Calculated properties

Formula	Symmetry	Method	Magnetization M [μB/atom]
rhombohedral RhTe₆Br₃	#167	PBE	0.00